Simulation summary

RPBE//rev-vdW-DF2 predicts that the reaction SiCl4* → SiCl3* + Cl* on Si-terminated TaSi2(10-12) precovered with 6.5 I per nm² (1.53 nm² cell) (remark: the barrier may be too high, as the path starts above the reactants' lowest state; the surface itself rearranges; the layer rearranges into a higher form than its reference, and a lower one may exist; the search may have missed a lower arrangement of the layer; DFT didn't follow the whole path) has an apparent activation energy relative to the gas-phase reactant of 4.19 eV and a TS energy shift, covered minus clean surface, gas-referenced of 3.18 eV.
optB88-vdW//rev-vdW-DF2 gives the reaction Mo(CH2CHCH2)Cp(CO)2* → MoCp(CO)2* + CH2CHCH2* on Mo(110) precovered with 9.1 CO per nm² (1.75 nm² cell) (remark: the same calculation in rev-vdW-DF2 missed its lab check on clean surfaces' barriers; the barrier may be far too high, as the path may not begin at the reactant's lowest pose; any barrier to entering the layer is left out) an apparent activation energy relative to the gas-phase reactant of -1.69 eV.
rev-vdW-DF2 gives the dissociation of adsorbed IrH(CO)₄ into adsorbed Ir(CO)₄ and H on CO-precovered Ir(111) (5.8 CO per nm²) (slab cell with a surface area of 1.03 nm²) (remark: this method missed its lab check on clean surfaces' barriers; the layer rearranges into a higher form than its reference, and a lower one may exist; only an estimate, as no saddle converged) an apparent activation energy relative to the gas-phase reactant of -2.18 eV.
RPBE//rev-vdW-DF2 gives the decomposition of MoF₅* to MoF₄* + F* over silicon-terminated Mo₃Si(110) with preadsorbed hydrogen (14.8 atoms/nm²) (slab cell with a surface area of 1.35 nm²) (remark: the layer rearranges into a higher form than its reference, and a lower one may exist; further bonds break past the saddle) an apparent activation energy relative to the gas-phase reactant of -0.85 eV and a TS energy shift, covered minus clean surface, gas-referenced of 0.51 eV.
r²SCAN+rVV10//rev-vdW-DF2 predicts that the reaction HI* → H* + I* on Ru(0001) precovered with 1.9 (EtCp) per nm² (1.59 nm² cell) (remark: the same calculation in rev-vdW-DF2 missed its lab check on clean surfaces' barriers; any barrier to entering the layer is left out) has an apparent activation energy relative to the gas-phase reactant of -0.67 eV.
r²SCAN+rVV10//rev-vdW-DF2 predicts that the reaction Co(CO)3(NO)* → Co(CO)3* + NO* on Al/Co-terminated CoAl(110) precovered with 4.4 CH3 per nm² (0.91 nm² cell) (remark: the same calculation in rev-vdW-DF2 missed its lab check on clean surfaces' barriers; the barrier may be too high, as the path starts above the reactants' lowest state; the saddle has no imaginary mode on a rigid slab; the energy of spin polarization is rev-vdW-DF2's; the layer rearranges into a higher form than its reference, and a lower one may exist; the slab's lower magnetic state isn't used) has an apparent activation energy relative to the gas-phase reactant of -1.96 eV.
r²SCAN+rVV10//rev-vdW-DF2 gives the reaction Rh(C2H4)2(acac)* → Rh(CH3C(O)CHC(CH2)O)(C2H4)2* + H* on Rh(111) precovered with 10.2 Si per nm² (1.57 nm² cell, acac: acetylacetonate) (remark: the same calculation in rev-vdW-DF2 missed its lab check on clean surfaces' barriers; the surface itself rearranges; the slab's lower magnetic state isn't used) an apparent activation energy relative to the gas-phase reactant of -3.17 eV.
RPBE//rev-vdW-DF2 gives the reaction HI* → H* + I* on Ni/Si-terminated NiSi(111) precovered with 6.0 I per nm² (slab cell with a surface area of 1.16 nm²) an apparent activation energy relative to the gas-phase reactant of 1.30 eV.
optB88-vdW//rev-vdW-DF2 predicts that the reaction Ti(CH3)2Cp2* → Ti(CH3)2(Cp)* + (Cp)* on Si-terminated C54-TiSi2(111) precovered with 8.8 Si per nm² (slab cell with a surface area of 1.82 nm²) (remark: the same calculation in rev-vdW-DF2 missed its lab check on clean surfaces' barriers; the search may have missed a lower arrangement of the layer) has an apparent activation energy relative to the gas-phase reactant of 0.51 eV.
RPBE//rev-vdW-DF2 gives the reaction Ni(CH2CHCH2)(Cp)* → Ni(CH2CHCH2)* + (Cp)* on Si-terminated NiSi2(111) precovered with 5.2 CH2CHCH2 per nm² (slab cell with a surface area of 1.15 nm²) (remark: counts from the reactant's rearranged layer; the top may be too high, as its layer is in a higher form than the reactant's; the search may have missed a lower arrangement of the layer; a lower path may have been missed; only an estimate, as no saddle converged) an apparent activation energy relative to the gas-phase reactant of 5.54 eV.
optB88-vdW//rev-vdW-DF2 predicts that the reaction Ru(acac)2(CO)2* → Ru(acac)(CO)2* + acac* on Al-terminated RuAl(100) precovered with 4.3 C2H5 per nm² (1.61 nm² cell, acac: acetylacetonate) (remark: the same calculation in rev-vdW-DF2 missed its lab check on clean surfaces' barriers; any barrier to entering the layer is left out; only an estimate, as no saddle converged) has an apparent activation energy relative to the gas-phase reactant of -1.40 eV.
rev-vdW-DF2 predicts that the Si₃H₈* → SiH₃SiH₂* + SiH₃* step on Si-terminated tetragonal-phase WSi₂(112) at an Br pre-coverage of 6.4 nm⁻² (slab cell with a surface area of 1.24 nm²) (remark: this method missed its lab check on clean surfaces' barriers; the layer has a lower arrangement that the search missed; the surface itself rearranges; the layer rearranges into a higher form than its reference, and a lower one may exist; DFT didn't follow the whole path) has an apparent activation energy relative to the gas-phase reactant of 1.22 eV and a TS energy shift, covered minus clean surface, gas-referenced of 1.26 eV.
RPBE//rev-vdW-DF2 predicts that the reaction CoCp(CO)2* → CoCp(CO)* + CO* on Co/Si-terminated CoSi(100) precovered with 5.1 I per nm² (slab cell with a surface area of 1.56 nm²) has an apparent activation energy relative to the gas-phase reactant of 2.54 eV and a TS energy shift, covered minus clean surface, gas-referenced of 2.80 eV.
RPBE//rev-vdW-DF2 gives the reaction Cu(P(CH3)3)(Cp)* → Cu(cyclo[CCHCHCHCH])(P(CH3)3)* + H* on Al-terminated θ-CuAl2(001) precovered with 2.7 CH3CH(CH2)CH3 per nm² (slab cell with a surface area of 1.83 nm²) (remark: the barrier may be far too high, as the path may not begin at the reactant's lowest pose; the surface itself rearranges; the search may have missed a lower arrangement of the layer) an apparent activation energy relative to the gas-phase reactant of 1.44 eV and a TS energy shift, covered minus clean surface, gas-referenced of 0.92 eV.